DFT results

Crystal, Space group, Method, Remark, Energy relative to the composition-weighted average of GeSi₂N₄ and ZrSi₂N₄ in their P21/m forms [meV/atom]
ZrGeSi4N8, Pm, PET-MAD-S 1.6+D3(BJ) (machine-learned potential), doubtful: the cell and its end members may not have kept one structure, 45.72